| compound | symmetry | case | method | remark | result |
|---|---|---|---|---|---|
| m-ZrO2 | - | defect pair of Zr-site Nb and an O vacancy, charge 0, spin 1/2, on the O site with 4 Zr at a mean 2.21 Å, about C1 symmetry, nucleus: Zr with 7 O at 2.05 to 2.28 Å, 3.41 Å from the atom with the most spin | r²SCAN on HSE06 geometries | not checked against measurements | quadrupole coupling eQVzz/h of ⁹¹Zr -23.3 MHz |
| ordered Hf0.5Zr0.5O2 | Pc, #7 | defect pair of Hf-site Mg and an O vacancy, polar orthorhombic phase, Hf and Zr in alternate (001) planes, charge +1, spin 1/2, on the O site with 2 Hf and 1 Zr at a mean 2.11 Å, about C1 symmetry, nucleus: Zr with 7 O at 2.10 to 2.22 Å, 2.15 Å from the atom with the most spin | DD-PBE0 on HSE06 geometries | this charge is never the stable one | quadrupole coupling eQVzz/h of ⁹¹Zr 13.6 MHz; net spin on the atom (in its Voronoi cell) -0.012 electrons |